Calculated properties

Compound & Symmetry & System & Theory & Result \\
\hline
Ga$_3$BN$_3$P & Cm & under 9 GPa & v2-sregTM & DOS within ~0.2 eV of E$_F$ 0.024 states/eV per atom \\
MoTiCSi & R3m & - & TPSS & DOS within ~0.2 eV of E$_F$ 0.762 states/eV per atom; average v$_F$ 3.432 10⁵ m/s \\